Simulation summary

HSE06 ΔSCF on r2SCAN geometries predicts that the O atom (of those within 4 Å) whose 1s level changes most at an O vacancy (charge 0) in amorphous In-Ga oxide (In:Ga = 1:1) (remark: not checked against measurements; a learned potential made the glass; some sites may ionize in a larger cell; some sites aren't minima in HSE06; some sites include a lasting rearrangement of the glass) has a core-level O 1s binding-energy shift (relative to its element's mean in the defect-free film, mean over the 3 sites where it's bonded to 2 In and 2 Ga) of 0.09 eV, a core-level O 1s binding-energy shift (relative to its element's mean in the defect-free film, mean over the 3 sites where it's bonded to 3 In) of -0.53 eV, a core-level O 1s binding-energy shift (relative to its element's mean in the defect-free film, mean over the 3 sites where it's bonded to 3 In and 1 Ga) of -0.06 eV and a core-level O 1s binding-energy shift (relative to its element's mean in the defect-free film, mean over the 5 sites where it's bonded to 1 In and 2 Ga) of -0.20 eV. PBEsol ΔSCF on HSE06 geometries gives an O atom (bonded to 3 Al at 1.75 to 1.99 Å; 1.8 Å into the amorphous Al2O3 from the interface) in a stack of amorphous HfO2/amorphous Al2O3 heterostructure (remark: atoms' shifts narrowly missed their lab check; one small model of the interface) a core-level O 1s binding-energy shift (relative to the mean line inside the amorphous Al2O3) of 0.13 eV, an initial-state part of the O 1s shift (relative to the mean line inside the amorphous Al2O3) of 0.15 eV and a final-state (screening) part of the O 1s shift (relative to the mean line inside the amorphous Al2O3) of -0.02 eV. PBEsol ΔSCF on r2SCAN geometries gives a substitutional Al impurity at the Hf site next to a substitutional Zr impurity at the Hf site in monoclinic HfO2 (charge -1, atom: O with 1 Al at 1.94 Å, 1 Zr at 2.09 Å and 1 Hf at 2.14 Å, 1.9 Å from the defect) (remark: such values missed their lab check) a core-level O 1s binding-energy shift (relative to the same site in the perfect crystal) of -0.42 eV and a core-level O 1s binding-energy shift (relative to the mean over O's sites in the perfect crystal) of -0.66 eV. r2SCAN ΔSCF gives an O atom (of a hydroxyl; neighbours Zn at 1.98 Å (which has 4 O), Zn at 2.01 Å (5 O), Zn at 2.14 Å (5 O); H at 0.968 Å; 0.97 Å from the defect) at interstitial H (charge -1; as a hydroxyl; nearest metals Zn at 2.2 Å, Zn at 2.3 Å, Zn at 2.4 Å, Zn at 2.4 Å and Zn at 2.5 Å) in a-In-Zn-O (cation ratio In:Zn = 1:5) (remark: a learned potential made the glass; metals trap two of the electrons, and in HSE06 such forms are almost never as stable as charge +1; includes a lasting rearrangement of the glass; without the cell's charged background, about 0.2 eV higher per unit of positive charge) a core-level O 1s binding-energy shift (relative to its element's mean in the defect-free film) of 1.00 eV. PBEsol ΔSCF on HSE06 geometries gives an O atom (bonded to 2 Si at 1.63 to 1.64 Å with an angle of 135°; 2.8 Å from the defect's centre; 4.4 Å into the amorphous Si4O5N2 from the other interface) at an O vacancy (charge 0; 4.2 Å into the amorphous Si4O5N2 from the interface) in a stack of Si4O5N2 film on the Si(001) substrate (remark: atoms' shifts narrowly missed their lab check; one small model of the interface) a core-level O 1s binding-energy shift (relative to the same atom without the defect) of 0.04 eV, an initial-state part of the O 1s shift (relative to the same atom without the defect) of 0.13 eV and a final-state (screening) part of the O 1s shift (relative to the same atom without the defect) of -0.09 eV. PBEsol ΔSCF on HSE06 geometries predicts that an added O atom (bonded to 2 Ga at 1.91 to 1.92 Å, 1 In at 2.10 Å and 1 Zn at 2.11 Å; 4.4 Å into the amorphous InGaZnO4 from the interface) at interstitial O (charge -2; 4.4 Å into the amorphous InGaZnO4 from the interface) in a stack of amorphous SiO2/amorphous InGaZnO4 heterostructure (remark: atoms' shifts narrowly missed their lab check; one small model of the interface; atoms move off their sites; not converged with the cell's size) has a core-level O 1s binding-energy shift (relative to the mean line inside the amorphous InGaZnO4 without the defect) of -0.55 eV and an initial-state part of the O 1s shift (relative to the mean line inside the amorphous InGaZnO4 without the defect) of -0.76 eV. r2SCAN ΔSCF on HSE06 geometries gives an O atom (bonded to 1 H at 0.96 Å and 3 Ga at 1.98 to 2.14 Å; bonded to the added H; 1.3 Å into the β-Ga2O3 from the interface) at interstitial H (charge +1; 0.3 Å into the β-Ga2O3 from the interface) in a stack of amorphous SiO2 on (-201) β-Ga2O3 (remark: atoms' shifts narrowly missed their lab check; one small model of the interface; a lower structure may be missing) a core-level O 1s binding-energy shift (relative to the same atom without the defect) of 3.18 eV. HSE06 ΔSCF on r2SCAN geometries gives a substitutional Y impurity at the Hf site next to a vacant O site in zircon-type HfSiO4 (charge +1, atom: O with 2 Si at 1.65 to 1.76 Å and 1 Hf at 2.29 Å, 4.2 Å from the defect) (remark: such values missed their lab check) a core-level O 1s binding-energy shift (relative to the perfect crystal) of 1.61 eV. LAK ΔSCF on r2SCAN geometries predicts that an O atom (neighbours Ga at 1.86 Å (which has 4 O), Zn at 1.95 Å (4 O), Zn at 1.97 Å (4 O), Zn at 2.00 Å (4 O)) in a-InGaZnO (In:Ga:Zn = 1:1:2) (quenched sample no. 7, free of defects) (remark: not checked against measurements; a learned potential made the glass) has a core-level O 1s binding-energy shift (relative to its element's mean in the defect-free film) of 0.34 eV. r2SCAN ΔSCF on HSE06+D3(BJ) geometries predicts that an O atom (bonded to 3 Hf at 2.08 to 2.21 Å; 3.9 Å from the defect's centre; 2.8 Å into the amorphous HfO2 from the interface) at an O vacancy (charge 0; 1.5 Å into the amorphous HfO2 from the interface) in a stack of single-layer WSe2 with an amorphous HfO2 overlayer (remark: atoms' shifts narrowly missed their lab check; one small model of the interface) has a core-level O 1s binding-energy shift (relative to the mean line inside the amorphous HfO2 without the defect) of -0.65 eV. r2SCAN ΔSCF on HSE06 geometries predicts that an O atom (bonded to 1 Si at 1.58 Å and 1 Hf at 2.06 Å with an angle of 98°; 5.4 Å from the defect's centre; 0.6 Å into the amorphous SiO2 from the interface) at an O vacancy with added H (charge -1; 0.3 Å into the amorphous SiO2 from the interface) in a stack of (100)-oriented orthorhombic Hf0.5Zr0.5O2 on amorphous SiO2 (remark: atoms' shifts narrowly missed their lab check; one small model of the interface; the alloy is an ordered stand-in; atoms move off their sites) has a core-level O 1s binding-energy shift (relative to the same atom without the defect) of -0.18 eV. PBEsol ΔSCF on r2SCAN+rVV10 geometries gives an O atom (bonded to C, and to 2 La of the surface) of intact adsorbed acetic acid on bare hexagonal La2O3(0001) (coverage 0.83 per nm²) (remark: its lab check passed, but had no case like this; the substrate's O line converged slowly; at best metastable, as a reacted form is lower; a little less sure, as it converged slowly) a core-level O 1s binding-energy shift (relative to the substrate's own line) of 1.60 eV. PBEsol ΔSCF on HSE06 geometries predicts that an O atom (bonded to 3 Hf at 2.04 to 2.12 Å; 1.3 Å from the defect's centre; 5.4 Å into the amorphous HfO2 from the interface) at an O vacancy (charge +2; 5.5 Å into the amorphous HfO2 from the interface) in a stack of amorphous HfO2/amorphous In3GaZn2O8 heterostructure (remark: atoms' shifts narrowly missed their lab check; one small model of the interface; includes a wider rearrangement of the stack; atoms move off their sites) has a core-level O 1s binding-energy shift (relative to the mean line inside the amorphous HfO2 without the defect) of 0.26 eV, an initial-state part of the O 1s shift (relative to the mean line inside the amorphous HfO2 without the defect) of 0.22 eV and a final-state (screening) part of the O 1s shift (relative to the mean line inside the amorphous HfO2 without the defect) of 0.04 eV. PBEsol ΔSCF on HSE06 geometries gives an O atom (bonded to 2 Si at 1.64 to 1.65 Å with an angle of 115°; 4.7 Å from the defect's centre; 1.4 Å into the amorphous SiO2 from the interface) at an O vacancy (charge 0; 5.2 Å into the amorphous SiO2 from the interface) in a stack of SiO2/Si3N4 stack (remark: atoms' shifts narrowly missed their lab check; one small model of the interface) a core-level O 1s binding-energy shift (relative to the same atom without the defect) of 0.02 eV, an initial-state part of the O 1s shift (relative to the same atom without the defect) of 0.02 eV and a final-state (screening) part of the O 1s shift (relative to the same atom without the defect) of 0.00 eV. HSE06 ΔSCF on r2SCAN geometries gives the O atom (of those within 4 Å) whose 1s level changes most at an O vacancy holding one H (charge +1) in a-InGaZnO (In:Ga:Zn = 2:3:1) (remark: not checked against measurements; a learned potential made the glass; without the cell's charged background, about 0.2 eV higher per unit of positive charge; some sites include a lasting rearrangement of the glass) a core-level O 1s binding-energy shift (relative to its element's mean in the defect-free film, mean over 24 sites) of 0.15 eV, a core-level O 1s binding-energy shift (relative to its element's mean in the defect-free film, lowest of 24 sites) of -0.45 eV, a core-level O 1s binding-energy shift (relative to its element's mean in the defect-free film, highest of 24 sites) of 0.89 eV, a core-level O 1s binding-energy shift (relative to its element's mean in the defect-free film, mean over the 3 sites where it's bonded to 2 Ga and 1 Zn) of 0.24 eV, a core-level O 1s binding-energy shift (relative to its element's mean in the defect-free film, mean over the 3 sites where it's bonded to 2 In and 1 Ga) of 0.08 eV and a core-level O 1s binding-energy shift (relative to its element's mean in the defect-free film, mean over the 3 sites where it's bonded to 2 In and 2 Ga) of 0.04 eV. r2SCAN ΔSCF gives an O atom (neighbours Ga at 1.84 Å (which has 4 O), Ga at 1.92 Å (3 O), In at 2.11 Å (5 O); 2.52 Å from the defect) at an O vacancy holding one H (charge -1; as H on metal; the missing O was bonded to 1 In and 2 Ga; nearest metals Ga at 1.8 Å, In at 2.1 Å, Ga at 2.4 Å, In at 3.0 Å and Ga at 3.6 Å) in a-In-Ga-O (cation ratio In:Ga = 1:2) (remark: not checked against measurements; a learned potential made the glass; it may ionize in a larger cell; metals trap two of the electrons, and in HSE06 such forms are almost never as stable as charge +1; without the cell's charged background, about 0.2 eV higher per unit of positive charge) a core-level O 1s binding-energy shift (relative to its element's mean in the defect-free film) of 0.56 eV. HSE06 ΔSCF on r2SCAN geometries predicts that an O atom (neighbours Ga at 1.81 Å (which has 4 O), Ga at 1.85 Å (4 O), In at 2.18 Å (5 O); 3.27 Å from the defect) at an O vacancy holding one H (charge +1; as H on metal; the missing O was bonded to 1 In and 2 Ga; nearest metals Ga at 1.6 Å, In at 2.3 Å, Ga at 2.7 Å, Ga at 2.9 Å and Ga at 3.2 Å) in amorphous In-Ga oxide (In:Ga = 1:5) (remark: not checked against measurements; a learned potential made the glass; includes a lasting rearrangement of the glass; without the cell's charged background, about 0.2 eV higher per unit of positive charge) has a core-level O 1s binding-energy shift (relative to its element's mean in the defect-free film) of -0.28 eV. PBEsol ΔSCF on HSE06 geometries gives an O atom (bonded to 1 H at 0.99 Å and 3 Hf at 2.14 to 2.40 Å; bonded to the added H; 2.6 Å into the amorphous HfO2 from the interface) at interstitial H (charge +1; 1.8 Å into the amorphous HfO2 from the interface) in a stack of amorphous HfO2/amorphous InGaZn4O7 heterostructure (remark: atoms' shifts narrowly missed their lab check; one small model of the interface) a core-level O 1s binding-energy shift (relative to the mean line inside the amorphous HfO2 without the defect) of 1.67 eV, an initial-state part of the O 1s shift (relative to the mean line inside the amorphous HfO2 without the defect) of 1.15 eV and a final-state (screening) part of the O 1s shift (relative to the mean line inside the amorphous HfO2 without the defect) of 0.52 eV. PBEsol ΔSCF on HSE06 geometries gives an O atom (bonded to 1 P at 1.59 Å and 1 Si at 1.60 Å with an angle of 166°; bonded to the added P; 4.0 Å into the amorphous SiO2 from the interface) at a Si dangling bond (backed by three O) with P in place of the Si (charge 0; 4.3 Å into the amorphous SiO2 from the interface) in a stack of SiO2 film on the Si(110) substrate (remark: atoms' shifts narrowly missed their lab check; one small model of the interface) a core-level O 1s binding-energy shift (relative to the same atom without the defect) of 0.04 eV, an initial-state part of the O 1s shift (relative to the same atom without the defect) of 0.29 eV and a final-state (screening) part of the O 1s shift (relative to the same atom without the defect) of -0.25 eV. PBEsol ΔSCF on r2SCAN+rVV10 geometries gives an O atom (in C5H5FeO3; bonded to O and C; one of 2 alike) of the adsorbed product of the step O-Fe(C5H5)* + O3 → O-Fe(C5H5O3)* (earlier: FeCp2 binds at O-H and loses Cp as CpH) on α-cristobalite SiO2(101) surface with 4.9 single silanol groups per nm² (coverage = 0.61/nm2) (remark: not checked against measurements; the product may have lower forms; less sure, as electrons probably drifted into a level that the hole pulls down) a core-level O 1s binding-energy shift (relative to O bonded to O in gaseous O3) of -2.54 eV. HSE06 ΔSCF on r2SCAN+rVV10 geometries predicts that an O atom (in C5H2F5O2; bonded to C, and to Al of the surface; accepting an H bond from O) of reacted hexafluoroacetylacetone (enol) (split into C5H2F5O2 (on Al and N) and F (on Al)) on bare AlN (10-10) substrate (coverage = 1.08/nm2) (remark: not checked against measurements; other products may be lower) has a core-level O 1s binding-energy shift (relative to O bonded to C in gaseous Hhfac) of -2.11 eV. RPBE ΔSCF on r2SCAN+rVV10 geometries predicts that an O atom (bonded to 3 Ti of the surface; one of 2 alike) of reacted RuO4 (split into ORu (on Ti) and 3 × O (on Ti)) on clean (0001) surface of titanium (coverage = 0.84/nm2) (remark: not checked against measurements; other products may be lower) has a core-level O 1s binding-energy shift (relative to O bonded to Ru in gaseous RuO4, after adding the adsorbate-free surface's work function) of -4.44 eV. PBEsol ΔSCF on HSE06 geometries gives an O atom (bonded to 2 Si at 1.64 to 1.66 Å with an angle of 142°; 3.2 Å from the defect's centre; at the Si/SiO2 interface at the channel's upper face) at interstitial H (charge -1; 2.8 Å into the amorphous SiO2 from the Si/SiO2 interface at the channel's upper face) in a stack of ZrO2/SiO2 on Si(001) (remark: atoms' shifts narrowly missed their lab check; one small model of the interface; atoms move off their sites) a core-level O 1s binding-energy shift (relative to the same atom without the defect) of -0.07 eV, an initial-state part of the O 1s shift (relative to the same atom without the defect) of -0.08 eV and a final-state (screening) part of the O 1s shift (relative to the same atom without the defect) of 0.01 eV. r2SCAN ΔSCF predicts that an O atom (bonded to 2 Hf at 1.89 to 2.12 Å and 1 Ta at 2.22 Å; 3.1 Å from the defect's centre; 2.0 Å into the monoclinic HfO2(001) from the electrode's outer plane) at Cl on O's site (2.2 Å into the monoclinic HfO2(001) from the electrode's outer plane) in a stack of monoclinic HfO2(001) film with TaN(001) top and bottom electrodes (remark: atoms' shifts narrowly missed their lab check; one small model of the interface; the stack has a lower, rebuilt form; the shift's zero is unsure by a few tenths of an eV) has a core-level O 1s binding-energy shift (relative to the mean line 3 to 5.5 Å from the metal in the monoclinic HfO2(001) without the defect) of 0.05 eV. HSE06 ΔSCF on HSE06+D3(BJ) geometries predicts that an O atom (bonded to 4 Hf at 2.08 to 2.41 Å; 4.6 Å from the defect's centre; 5.2 Å into the amorphous HfO2 from the other interface) at an O vacancy (charge +2; 4.2 Å into the amorphous HfO2 from the interface) in a stack of single-layer WS2 with an amorphous HfO2 overlayer (remark: atoms' shifts narrowly missed their lab check; one small model of the interface) has a core-level O 1s binding-energy shift (relative to the same atom without the defect) of 0.53 eV. r2SCAN ΔSCF gives an O atom (neighbours Zn at 1.88 Å (which has 3 O), In at 2.01 Å (4 O), In at 2.08 Å (6 O); 2.96 Å from the defect) at an O vacancy holding one H (charge +1; as H on metal; the missing O was bonded to 1 In, 1 Ga and 1 Zn; nearest metals Ga at 1.9 Å, Zn at 2.2 Å, Zn at 2.7 Å, In at 3.0 Å and Ga at 3.7 Å) in a-InGaZnO (In:Ga:Zn = 2:1:2) (remark: not checked against measurements; a learned potential made the glass; without the cell's charged background, about 0.2 eV higher per unit of positive charge) a core-level O 1s binding-energy shift (relative to its element's mean in the defect-free film) of -0.06 eV. PBEsol ΔSCF on HSE06 geometries gives an O atom (bonded to 3 Al at 1.75 to 1.86 Å; 2.6 Å from the defect's centre; 4.9 Å into the amorphous Al2O3 from the interface) at an O vacancy with added H (charge +3; 4.7 Å into the amorphous Al2O3 from the interface) in a stack of amorphous Al2O3/amorphous In3GaZn2O8 heterostructure (remark: atoms' shifts narrowly missed their lab check; one small model of the interface; includes a wider rearrangement of the stack; atoms move off their sites; the passivant doesn't stay bonded at the defect) a core-level O 1s binding-energy shift (relative to the mean line inside the amorphous Al2O3 without the defect) of 1.33 eV, an initial-state part of the O 1s shift (relative to the mean line inside the amorphous Al2O3 without the defect) of 1.25 eV and a final-state (screening) part of the O 1s shift (relative to the mean line inside the amorphous Al2O3 without the defect) of 0.08 eV. r2SCAN ΔSCF on r2SCAN+rVV10 geometries gives an O atom (bonded to H and O, and to Ti of the surface; donating an H bond to O) of intact adsorbed H2O2 on bare TiO2 anatase (101) surface (coverage = 0.86/nm2) (remark: not checked against measurements; less sure, as electrons probably drifted into a level that the hole pulls down) a core-level O 1s binding-energy shift (relative to O bonded to H and O in gaseous H2O2) of -1.00 eV and a final-state (screening) part of the O 1s shift (relative to O bonded to H and O in gaseous H2O2) of -2.27 eV. r2SCAN ΔSCF gives an O atom (neighbours Ga at 1.83 Å (which has 4 O), Zn at 1.93 Å (4 O), Zn at 1.98 Å (4 O); 2.61 Å from the defect) at interstitial H (charge -1; as H on metal; nearest metals Ga at 1.6 Å, Ga at 2.0 Å, Ga at 2.9 Å, In at 3.0 Å and Zn at 3.3 Å) in a-InGaZnO (In:Ga:Zn = 1:3:6) (remark: not checked against measurements; a learned potential made the glass; usually not the lowest form at this charge; without the cell's charged background, about 0.2 eV higher per unit of positive charge) a core-level O 1s binding-energy shift (relative to its element's mean in the defect-free film) of -0.47 eV. HSE06 ΔSCF on r2SCAN geometries gives an O atom (neighbours Ga at 1.77 Å (which has 3 O), Zn at 1.96 Å (4 O), In at 2.19 Å (5 O); 3.48 Å from the defect) at an O vacancy (charge +2; the missing O was bonded to 1 Ga and 2 Zn; nearest metals Zn at 2.2 Å, Ga at 2.7 Å, Zn at 2.8 Å, Zn at 3.0 Å and Ga at 3.5 Å) in amorphous InGaZnO4 (cooled at 3 K/ps) (remark: not checked against measurements; a learned potential made the glass; includes a lasting rearrangement of the glass; without the cell's charged background, about 0.2 eV higher per unit of positive charge) a core-level O 1s binding-energy shift (relative to its element's mean in the defect-free film) of 0.65 eV. HSE06 ΔSCF predicts that an O atom (bonded to 1 H at 0.97 Å, 1 Si at 1.76 Å and 1 Hf at 2.22 Å; bonded to the added H; 0.8 Å into the amorphous HfO2 from the interface) at an O vacancy with added H (charge +3; 0.5 Å into the amorphous HfO2 from the interface) in a stack of HfO2 film on the Si(001) substrate (remark: atoms' shifts narrowly missed their lab check; one small model of the interface; includes a wider rearrangement of the stack; atoms move off their sites; the passivant doesn't stay bonded at the defect) has a core-level O 1s binding-energy shift (relative to the mean line inside the amorphous HfO2 without the defect) of 3.28 eV. PBEsol ΔSCF on HSE06 geometries gives an O atom (bonded to 1 Si at 1.59 Å and 1 Hf at 1.97 Å with an angle of 129°; 3.0 Å from the defect's centre; 0.3 Å into the amorphous SiO2 from the SiO2/HfO2 interface nearest the channel's upper face) at an O vacancy (charge 0; 0.9 Å into the amorphous HfO2 from the SiO2/HfO2 interface nearest the channel's upper face) in a stack of HfO2 on Si(110) with an interfacial SiO2 layer (remark: atoms' shifts narrowly missed their lab check; one small model of the interface) a core-level O 1s binding-energy shift (relative to the mean line inside the amorphous SiO2 on the channel's upper face without the defect) of -1.43 eV, an initial-state part of the O 1s shift (relative to the mean line inside the amorphous SiO2 on the channel's upper face without the defect) of -0.84 eV and a final-state (screening) part of the O 1s shift (relative to the mean line inside the amorphous SiO2 on the channel's upper face without the defect) of -0.59 eV.